Cl-exchanged hydroxylated wurtzite ZnO(0001) (initially 5.6 bridging OH per nm², 5.5 OH per nm² converted to Cl), 1.08 nm² surface cell by r2SCAN+rVV10 (remark: from a provisional projection; the polar slab has an unscreened field) → mean Cl-Zn ICOHP (added Cl bonded to 2 Zn) -1.52 eV, mean Cl-Zn bond order ICOBI (added Cl bonded to 2 Zn) 0.24